DFT results

DFT (LDA) run on BiSeBr (No. 11), under +1.12% shear between [010] and [100] finished: strain energy = 0.087 meV per atom, τ = 0.081 GPa
GFN1-xTB (tight binding) run on In3Al2P5 (I-4m2), +2% biaxial strain in the (001) plane, other dimensions held finished: strain energy = 8.894 meV per atom, mean in-plane normal stress in the tension-positive convention = 2.792 GPa
DFT-PBEsol run on AgBiF4 (No. 141), ε_biax = +0.8% in the (001) plane finished: strain energy = 0.683 meV per atom, mean in-plane normal stress in the tension-positive convention = 0.908 GPa
DFT-r2SCAN run on In3Al2Sb2As3 (R3m), +2% uniaxial strain along [1-100] finished: strain energy = 2.696 meV per atom, σ_uniaxial (tensile > 0) = 1.505 GPa
DFT-PBEsol run on SnPb3STeSe2 (No. 25), +1% [100] uniaxial strain finished: strain energy = 0.498 meV per atom, σ_uniaxial (tensile > 0) = 0.554 GPa
DFT-PBEsol run on KNaBa2Br6 (No. 146), ε_biax = -1.5% in the (0001) plane finished: strain energy = 1.123 meV per atom, mean in-plane normal stress in the tension-positive convention = -0.309 GPa
DFT (LDA) run on BC8 Si, ε_biax = -0.5% in the (111) plane finished: strain energy = 0.591 meV per atom, mean in-plane normal stress in the tension-positive convention = -1.013 GPa
DFT (LDA) run on In6NP4As (No. 146), ε_biax = +1% in the (0001) plane finished: strain energy = 2.207 meV per atom, mean in-plane normal stress in the tension-positive convention = 1.492 GPa
DFT (LDA) run on MgO (No. 225), -2% [001] uniaxial strain finished: strain energy = 3.458 meV per atom, σ_uniaxial (tensile > 0) = -6.337 GPa
DFT-PBEsol run on BeO (No. 136), ε_biax = -1.2% in the (001) plane finished: strain energy = 2.972 meV per atom, mean in-plane normal stress in the tension-positive convention = -4.962 GPa
DFT-r2SCAN run on LiNbO3-type MgTiO3, -1.5% [0001] uniaxial strain finished: strain energy = 1.913 meV per atom, σ_uniaxial (tensile > 0) = -3.695 GPa
vdW-DF-C09 run on CdZn2STe2 (No. 119), +1.5% [001] uniaxial strain finished: strain energy = 0.619 meV per atom, σ_uniaxial (tensile > 0) = 0.538 GPa
DFT-PBEsol run on InAl4PAs4 (No. 160), ε_biax = +2% in the (0001) plane finished: strain energy = 8.477 meV per atom, mean in-plane normal stress in the tension-positive convention = 2.845 GPa
CHGNet 0.3.0 (machine-learned potential) run on FeSi-type RuSi (P213), -1.5% uniaxial strain along [001] finished: strain energy = -8.312 meV per atom, σ_uniaxial (tensile > 0) = -0.307 GPa
PET-OMat-S (machine-learned potential) run on BaCa2SeO6 (No. 148), ε_biax = -1% in the (0001) plane finished: strain energy = 2.107 meV per atom, mean in-plane normal stress in the tension-positive convention = -2.312 GPa
GFN1-xTB (tight binding) run on Al3P2As (No. 119), +1% (110) biaxial strain, out-of-plane dimension fixed finished: strain energy = 2.011 meV per atom, mean in-plane normal stress in the tension-positive convention = 1.455 GPa
PET-OMat-S (machine-learned potential) run on AlB3P2As2 (P3m1), -2% biaxial strain in the (0001) plane finished: strain energy = 8.857 meV per atom, mean in-plane normal stress in the tension-positive convention = -4.790 GPa
OFR2 run on NbRhSn half-Heusler, +0.75% [111] uniaxial strain finished: strain energy = 0.582 meV per atom, σ_uniaxial (tensile > 0) = 1.394 GPa
rSCAN run on 2H-SiC (No. 186), -1.2% [1-100] uniaxial strain finished: strain energy = 2.453 meV per atom, σ_uniaxial (tensile > 0) = -6.275 GPa
MACE-MPA-0 (machine-learned potential) run on pyrite-type SiN2, ε_biax = -1.2% in the (001) plane finished: strain energy = 4.607 meV per atom, mean in-plane normal stress in the tension-positive convention = -8.726 GPa
rVV10 run on alpha-PbO (No. 129), +1.6% [100] uniaxial strain, lateral dimensions fixed finished: strain energy = 1.074 meV per atom, σ_uniaxial (tensile > 0) = 1.021 GPa
DFT-PBEsol run on Sr2Ca2SbBiO (I4mm), -2% uniaxial strain along [001] finished: strain energy = 2.707 meV per atom, σ_uniaxial (tensile > 0) = -1.630 GPa
GFN1-xTB (tight binding) run on beta-Si3N4, ε_biax = +1% in the (0001) plane finished: strain energy = 2.890 meV per atom, mean in-plane normal stress in the tension-positive convention = 4.036 GPa
DFT-PBEsol run on wurtzite ZnS, ε_biax = -1% in the (10-10) plane finished: strain energy = 1.856 meV per atom, mean in-plane normal stress in the tension-positive convention = -1.408 GPa